According to LAK on r²SCAN geometries, a Ga atom (bonded to 4 O; 2.71 Å from the defect) at interstitial H (charge -1; as a hydroxyl; nearest metals Ga at 2.5 Å, Ga at 2.7 Å, In at 2.8 Å, Ga at 3.2 Å and Zn at 3.2 Å) in InGaZnO4 with an amorphous structure (remark: such values missed their lab check; a learned potential made the glass; it may ionize in a larger cell; metals trap two of the electrons, and in HSE06 such forms are almost never as stable as charge +1; includes a lasting rearrangement of the glass) has a C_Q(⁷¹Ga) of 12.6 MHz. According to scalar-relativistic CCSD(T), an isolated Ge⁰–Hf⁰ atom pair (lowest electronic state found, relative to the separate atoms) (remark: not checked against measurements; lacks spin-orbit coupling, which matters here) has a V(r = 1 Å) of 175.2 eV, a V(r = 1.1 Å) of 111.2 eV, a V(r = 1.2 Å) of 70.90 eV, a V(r = 1.3 Å) of 45.37 eV, a V(r = 1.4 Å) of 28.82 eV and a V(r = 1.5 Å) of 18.05 eV.